With SCAN+rVV10, we obtain for the Mo-Rh-Pt compound Mo<sub>2</sub>RhPt (space group Cmmm) ([100]–[010] shear strain: +6.75%) a calculated band gap of 0.00 eV.

Calculations on the V-Mn-Ru compound V<sub>2</sub>MnRu<sub>3</sub> (space group P4/mmm) with PBEsol+DMFT (remark: not the ground state) yield a largest lasting moment of a d shell in the paramagnet of 3.598 μB and a largest instantaneous moment of a d shell of 3.762 μB.

With PBEsol, we obtain for RaPtCl<sub>6</sub> (radium platinum chloride) (space group R-3m) (+0.75% isotropic strain within the (0001) plane) a median energy of the optical transitions of 5.673 eV, an energy relative to the unstrained cell of 0.131 meV/atom and a mean in-plane stress, positive in tension of 0.230 GPa.

Calculations on Na<sub>2</sub>InAlSe<sub>4</sub> (sodium indium aluminum selenide) (space group I-4) with PBEsol yield a static dielectric constant of 8.6.